orthorhombic CaVO3 [Pnma], element: O by PBEsol, harmonic → O RMS thermal displacement per Cartesian direction at 298 K from PBEsol 0.075 Å